compound & case & method & remark & result \\
\hline
gas-phase dissociative ionization e⁻ + TiF4(SMe2) → TiF3(SMe2)⁺ + F + 2 e⁻ & - & B2GP-PLYP-D3(BJ)//ωB97X-D3(BJ) & not checked against measurements & thermochemical reaction threshold ΔE(0 K) 12.33 eV \\
HfO2 (monoclinic, (001) orientation) on SiO2 (amorphous) & Hf atom (bonded to 6 O at 1.92 to 2.20 Å; 5.3 Å from the defect's centre; 1.2 Å into the monoclinic HfO2 from the interface) at interstitial H (charge +1; 1.5 Å into the amorphous SiO2 from the interface) in a stack & DFT-HSE06 & one small model of the interface & Hf IAO charge (ground state) 1.56 e \\
amorphous ternary oxide containing gallium and zinc in a mole ratio of 1 to 2 & O atom (bonded to 3 Ga at 1.84 to 1.90 Å), quenched structure 2, no defects & HSE06 on r²SCAN geometries & such values missed their lab check; a learned potential made the glass & ¹⁷O QCC (C_Q) 4.89 MHz \\
oxygen vacancy near the a-Al2O3/a-InGaZnO4 interface & 6.4 Å into the amorphous InGaZnO4 from interface 1, total charge +1, reaction: H in the O vacancy → the vacancy + H on a nearby anion & DFT-r2SCAN & one path at one site in one model; may include a change elsewhere in the stack; only H's modes are counted; not checked against measurements & ΔZPE of the forward barrier for H -0.076 eV; zero-point correction to the forward migration or reaction barrier for ²H -0.054 eV; ZPVE correction to the reverse reaction barrier with H -0.193 eV; zero-point correction to the reverse barrier with deuterium -0.137 eV; zero-point energy contribution to ΔE of reaction, with hydrogen 0.117 eV; ΔE_ZPE (reaction, D) 0.083 eV \\